Simulation summary

When the H_{i}-S_{O} associate in α-quartz SiO2 (net spin 0 μB at charge +1 and 1 μB at charge 0, in a metastable form at charge 0) is calculated with hybrid DFT (HSE06) (remark: one charge is never the lowest (negative U); one vibration describes it poorly; such values missed their lab check), the dimensionless Huang–Rhys coupling constant S for the defect relaxing in charge state +1 from its charge 0 geometry is 51, the effective phonon frequency ħΩ for charge state +1 in the +1/0 configuration coordinate diagram is 84 meV, the effective phonon frequency ħΩ for charge state 0 in the +1/0 configuration coordinate diagram is 49 meV and the full width at half maximum of the emission band at 0 K for hole capture at charge 0 is 0.95 eV.